1. Ir(100): cyclo[C(CH2O)CHCHCHCH]* → cyclo[C(CH2)CHCHCHCH]* + O*: r2SCAN+rVV10//rev-vdW-DF2 (remark: not checked against measurements) reaction energy (each species adsorbed separately) -0.23 eV